Simulation summary

Within RPBE, Co at the Σ3 symmetric tilt boundary with (112) boundary plane and [11̄0] tilt axis in fcc Cu (0.63 nm² per solute atom) (remark: the same calculation in r2SCAN missed its lab check) is found to have an energy change on moving the solute from a substitutional site in bulk Cu to the most stable segregation site of 0.04 eV.